Simulation summary

| crystal | space group | case | functional | remark | result |
|---|---|---|---|---|---|
| orthorhombic Co$_{3}$Ge$_{3}$Ti$_{2}$W | Amm2, #38 | - | MACE-MPA-0 (machine-learned potential) | - | modulus of rigidity (Hill average) 79.69 GPa; Young's modulus E in the Hill approximation 211.9 GPa; ν$_{VRH}$ 0.329; longitudinal wave speed c$_{L}$ in a polycrystal 5.839 km/s; polycrystalline shear wave velocity 2.945 km/s; elastic Debye temperature θ$_{D}$ 412.5 K |
| Cr2InTe4 | I41/amd | Sn substituting for Cr, 1 in 8 | DFT (PBEsol) | - | substitution energy E$_{sub}$ -0.04 eV |
| tetragonal Ca$_{2}$Ga$_{3}$InZn$_{4}$ | P-4m2, #115 | Mg replacing In (Mg$_\text{In}$), site fraction 1/4 | vdW-DF2 | - | electronic density of states near the Fermi level (within about 0.4 eV) 0.374 states/eV per atom |
| triclinic Pd$_{13}$Sn$_{2}$ | P-1, #2 | (001) face, 15.4 Å thick film | r2SCAN meta-GGA | - | electronic density of states near the Fermi level (within about 0.2 eV) 0.966 states/eV per atom |
| CuZn2P2O8 | P-1 | Mg substituting for Zn, 1 in 4 | DD-r²SCANH | doubtful | calculated largest energy gap near the Fermi level 5.696 eV |
| tetragonal As$_{3}$Ga$_{5}$Sb$_{2}$ | I-4m2, #119 | neutral antisite Ga on the As sublattice (Ga$_\text{As}$) (site 1 of 2), 30-atom supercell, referenced to the pure elements | TPSS | doubtful: it includes the strain energy of another functional's geometry | formation energy 1.76 eV |
| SrMgGe | Pnma | (001) surface, 16.9 Å film | HSE06 hybrid DFT | - | average nearest-neighbour interatomic distance 2.902 angstrom; slab thickness d between the centres of the outermost atoms 16.18 angstrom; smallest interatomic separation 2.684 angstrom |
| monoclinic Bi$_{2}$Ir | C2/m, #12 | (001) face, 5.8 Å thick film | r2SCAN meta-GGA | doubtful: the cells may differ in a second way, such as a distortion that only some of them made, so their differences needn't come from the stated change | work function 4.21 eV |
| tetragonal RuTa$_{4}$W | P4/mmm, #123 | (110) face, 4.5 Å thick film | HSE06 hybrid DFT | - | calculated energy band gap 0.00 eV |
| trigonal Al$_{5}$In$_{3}$N$_{6}$P$_{2}$ | P3m1, #156 | neutral Al vacancy (V$_\text{Al}$) (site 1 of 5), 64-atom simulation cell | vdW-DF2 | - | electronic density of states near the Fermi level (within about 0.4 eV) 0.148 states/eV per atom |
| tetragonal CuPd$_{2}$Sn | P4/mmm, #123 | Bi replacing Sn (Bi$_\text{Sn}$), site fraction 1/8 | SOGGA11 | doubtful: it includes the strain energy of another functional's geometry | substitution energy E$_{sub}$ 1.06 eV |
| rhombohedral LiNa$_{2}$Rh$_{3}$S$_{6}$ | R-3, #148 | - | SOGGA | - | compression modulus 76 GPa |
| monoclinic Al$_{5}$As$_{2}$Sb$_{3}$ | Cm, #8 | (010) face, 4.2 Å thick film | HSE06 hybrid DFT | - | surface energy per unit area 0.54 J/m2 |
| Al$_{2}$MnO$_{4}$ spinel | - | - | HSE06 hybrid DFT | not the ground state | cell volume per atom 9.8 Å3/atom |
| monoclinic Mo$_{3}$V$_{8}$ | C2/m, #12 | (110) face, 7.9 Å thick film | rMS-RPBEl | - | work function 3.90 eV |
| Ti3Cu2Al4 | C2/m | (001) surface, 6.8 Å film | HSE06 hybrid DFT | doubtful: it includes the strain energy of another functional's geometry | surface energy per unit area 1.84 J/m2 |